Simulation summary

Formula & Space group & Functional & Specific surface energy [J m⁻²] \\
\hline
Sc$_{2}$CoAgSn$_{2}$(10-13) surface & P3m1, no. 156 & r2SCAN+rVV10 & 1.41 \\
Ta$_{11}$V$_{4}$(221) surface & P4$_{2}$/mnm, no. 136 & r2SCAN & 2.82 \\